NaRbO2 (space group Imm2) by mBJ -> electron effective mass 1.01 m0
Co3Si (space group Pm-3m) by TPSS -> magnetic moment per atom 0.77 μB/atom
BaCaMg2In2 (space group P-3m1) by HSE06 -> near-Fermi-level density of states (DOS, window half-width ≈ 0.2 eV) 0.408 states/eV per atom, isotropic shear modulus μ (Hill approximation) 22.13 GPa, Young's modulus (Voigt–Reuss–Hill average) 53.51 GPa, C11 75.55 GPa, C12 17.40 GPa, C13 12.47 GPa
TlAlS2 (space group I-4m2), on the lattice of KAlS2 by LDA -> calculated minimum direct band gap 2.013 eV
GaB2AlN3As (space group Pm) by r²SCAN -> calculated band gap 0.32 eV
Hf3Te2 (space group I4/mmm), +0.75% biaxial strain parallel to (001) by r2SCAN+D3(BJ) -> strain perpendicular to the (001) plane -0.405 %
Ta4Mo5 (space group P-3m1) by EAM (force field) (remark: without LO-TO splitting) -> highest Γ-point phonon frequency 234 cm-1
Cu2Au2Ag (space group C2/c), +1.5% biaxial strain parallel to (001) by HSE06 -> near-Fermi-level density of states (DOS, window half-width ≈ 0.2 eV) 0.236 states/eV per atom, strain energy Es 3.233 meV/atom, average in-plane stress (σxx + σyy)/2 (tensile > 0) 2.218 GPa
FrLaS2 (space group P63/mmc) by PET-MAD-S 1.6+D3(BJ) (machine-learned potential) (remark: without LO-TO splitting) -> highest Γ-point phonon frequency 245 cm-1
monoclinic copper germanium sulphide, +1.5% biaxial strain in (001), no Poisson relaxation by r²SCAN (remark: without LO-TO splitting) -> highest Γ-point phonon frequency 380 cm-1
Ni3AgN (space group Pm-3m), +1.5% biaxial strain parallel to (001) by TM -> near-Fermi-level density of states (DOS, window half-width ≈ 0.2 eV) 0.910 states/eV per atom, DOS spin polarization near EF -27.26 %, maximum spin magnetic moment on a single atom 0.267 μ_B, strain energy Es 5.420 meV/atom, average in-plane stress (σxx + σyy)/2 (tensile > 0) 5.048 GPa
Sc3ZnGa2 (space group P4/mmm) by optB88-vdW -> calculated band gap 0.00 eV
CdZn2SSe2 (space group Cm), +3% uniaxial deformation along [100] by PET-OMAD-S (machine-learned potential) -> average volume per atom 23.3 Å^3/atom
MgZn4Se4Te (space group Imm2) by rVV10 (remark: doubtful: it includes the strain energy of another functional's geometry) -> E_f -0.72 eV/atom
Pd2InF8 (space group C2/m), -1% uniaxial deformation along [010] by r²SCAN -> calculated band gap 0.00 eV
RbPbIrH6 (space group P3m1) by PBEsol+SOC (remark: doubtful: it includes the strain energy of another functional's geometry) -> E_f -0.16 eV/atom
Ti3Cr2 (space group R-3m), using the Ti3Mo2 cell parameters by r²SCAN -> average nearest-neighbor distance 2.547 Å, average of the 8 shortest interatomic distances from the Cr site 2.692 Å
ZnGa2SeS3 (space group Cm) by PET-OMat-S+D3(BJ) (machine-learned potential) -> isotropic shear modulus μ (Hill approximation) 30.56 GPa, Young's modulus (Voigt–Reuss–Hill average) 76.09 GPa, highest Γ-point phonon frequency of the simulation cell 348.5 cm-1, enthalpy of mixing ΔH_mix from the I-42m end members ZnGa2Se4 and ZnGa2S4 4.068 meV/atom, Poisson's ratio from the Hill-averaged bulk and shear moduli 0.245, longitudinal wave speed cL in a polycrystal 4.612 km s⁻¹
Sc3AlAsS3 (space group Immm) by r²SCAN -> near-Fermi-level density of states (DOS, window half-width ≈ 0.4 eV) 0.431 states/eV per atom, highest Γ-point phonon frequency of the simulation cell 329.6 cm-1, enthalpy of mixing ΔH_mix from the I4/mmm end members Sc4AsS3 and Al4AsS3 40.64 meV/atom
Sr2PdZnN (space group P4/mmm) by HSE12 -> near-Fermi-level density of states (DOS, window half-width ≈ 0.2 eV) 0.319 states/eV per atom
LaAuZn2Sn (space group I4mm) by r²SCAN -> c-axis resistivity–mean free path product 17.59 10⁻¹⁶ Ω m²
Rb2ZrCl2I4 (space group C2/m) by r²SCAN (remark: without LO-TO splitting) -> highest Γ-point phonon frequency 307 cm-1
BaPbBiTaO6 (space group Cm) by PBEsol -> compression modulus 109 GPa
Ba4ZnO5 (space group I4) by PBEsol -> E_f -2.25 eV/atom
TiRuCoP2 (space group I-4m2) by AM05 -> near-Fermi-level density of states (DOS, window half-width ≈ 0.2 eV) 0.536 states/eV per atom
Fe2CoSn (space group F-43m) by PET-OMat-S (machine-learned potential) (remark: without LO-TO splitting) -> highest Γ-point phonon frequency 242 cm-1
Ge2BO3Br (space group P321) by PBEsol -> hole eff. mass (directional harmonic avg.) 1.169 m0, isotropic shear modulus μ (Hill approximation) 21.05 GPa, Young's modulus (Voigt–Reuss–Hill average) 54.72 GPa, C11 106.2 GPa, C12 60.28 GPa
MgCd2HgO4 (space group Cmmm) by PBEsol -> highest Γ-point phonon frequency of the simulation cell 458.9 cm-1
Zn4SeTe3 (space group Amm2) by r²SCAN -> lowest optical phonon frequency at Γ (imaginary shown as negative) 44.76 cm-1, average lattice thermal conductivity at 300 K 11.34 W m⁻¹ K⁻¹, average κL at 300 K (isotopically pure) 11.78 W m⁻¹ K⁻¹
Sr2SnO2SeS (space group Cm), -0.5% biaxial strain parallel to (100) by r²SCAN (remark: without LO-TO splitting) -> highest Γ-point phonon frequency 596 cm-1
MgGaAl (space group I4mm) by HSE12s (remark: doubtful: the k-mesh, or the interpolation on it, may be too coarse) -> near-Fermi-level density of states (DOS, window half-width ≈ 0.2 eV) 0.390 states/eV per atom, Fermi-surface average of vF 10.64 10⁵ m/s
Ti6PtAu (space group Pm-3) by MS-B86bl -> average volume per atom 16.2 Å^3/atom